DFT results

compound, symmetry, functional, B0 [GPa]
Be1 Te2 Zn1, P-4m2, r²SCAN+rVV10, 57
B4 Co1 Sc1, Cmmm, DFT-r2SCAN, 235
Cu4 Hf1 Sc1, P4/mmm, DFT-PBEsol, 132
Hf1 O4 V1, P2_1/c, r²SCAN+U, 121
Ag2 Li1 Pd2, P6_3/mmc, DFT-r2SCAN, 107
Al2 Be1 Se4, Fd-3m, DFT-PBEsol, 78
Mo1 O3, I4/m, r²SCAN+U, 70
Al3 Nb1 O20 Ta2 Ti4, C2/m, DFT-r2SCAN, 195